tetragonal Cd2Al4SnGeAs8 (No. 111) by HSE → computed band gap 1.55 eV
trigonal Ca(ClO4)2 (calcium perchlorate) (No. 147) by HSE → computed band gap 8.03 eV
tetragonal CaMnSi (No. 129) by r²SCAN → computed band gap 0.00 eV
monoclinic B3NO6 (No. 5) by HSE → computed band gap 2.91 eV
triclinic GeSb2S7 (No. 2) by r²SCAN+rVV10 → computed band gap 1.91 eV
tetragonal La2AlTaO4N2 (No. 139) by HSE → computed band gap 3.07 eV
orthorhombic LiPtH3 (No. 63) by r²SCAN → computed band gap 0.00 eV
trigonal AgZn5C3 (No. 147) by r²SCAN → computed band gap 0.00 eV
orthorhombic ReNBr (No. 59) by r²SCAN+rVV10 → computed band gap 0.00 eV
monoclinic LuIrO4 (No. 12) by r²SCAN → computed band gap 0.64 eV
triclinic Ni2InGaO5 (No. 2) by r²SCAN+U → computed band gap 2.06 eV
Si8B12P (C2/m), no spin by r²SCAN → computed band gap 0.00 eV
Cu2Ta2Se5 (R-3m) by r²SCAN+rVV10 → computed band gap 0.00 eV
Mn4Si3 (P2/m) by r²SCAN → computed band gap 0.00 eV
rhombohedral Ba3Mo2O9 (No. 167) by HSE → computed band gap 4.22 eV
orthorhombic Lu3Fe2AlSi2 (No. 63) by r²SCAN → computed band gap 0.00 eV
orthorhombic NaSi2N3 (No. 36) by HSE → computed band gap 5.77 eV
As2TeS2 (Cm) by optB86b-vdW → computed band gap 0.52 eV
BaMgVF6 (P21) by r²SCAN+U → computed band gap 2.81 eV
orthorhombic Mn(SH)Br (No. 31) by HSE → computed band gap 3.67 eV
Au2CdZn (Fm-3m) by r²SCAN+rVV10 → computed band gap 0.00 eV
rhombohedral Pd4Ge3Te5 (No. 146) by r²SCAN+rVV10 → computed band gap 0.00 eV
monoclinic MnAuNbS4 (No. 8) by r²SCAN+rVV10 → computed band gap 0.00 eV
monoclinic W2Al4Si (No. 12) by r²SCAN → computed band gap 0.00 eV